Simulation summary

crystal, space group, case, functional, result
B20 nickel monosilicide, P2₁3, "(001) face, 8.9 Å thin film", r2SCAN, electronic density of states near the Fermi level (within about 0.2 eV) 0.302 states/eV per atom
Zr-Ag compound Zr₂Ag, -, "(001) film, ~12 Å thick, outermost Zr replaced by Hf", optB86b-vdW, electronic density of states near the Fermi level (within about 0.2 eV) 1.552 states/eV per atom
Ti-Cu compound TiCu₂, Cmcm, "(001) face, 8.7 Å thin film", r2SCAN, electronic density of states near the Fermi level (within about 0.2 eV) 0.619 states/eV per atom
Ni2AlAs, Pmc21, -, optB88-vdW, electronic density of states near the Fermi level (within about 0.2 eV) 0.386 states/eV per atom
WSi2, -, "(101) film, about 9 Å thick, with As for the outermost Si", r2SCAN, electronic density of states near the Fermi level (within about 0.2 eV) 0.240 states/eV per atom
zirconium vanadium carbide ZrVC₂, R3̄m, "(101̄0) face, 3.6 Å thin film", r2SCAN, electronic density of states near the Fermi level (within about 0.2 eV) 0.342 states/eV per atom
platinum nickel silicide PtNiSi₂, Pmc2₁, -, PBEsol, electronic density of states near the Fermi level (within about 0.2 eV) 0.247 states/eV per atom
Au-Cu-Sn compound Au₂CuSn, P4mm, -, PBE, electronic density of states near the Fermi level (within about 0.2 eV) 0.289 states/eV per atom; mean Fermi speed 9.793 10⁵ m/s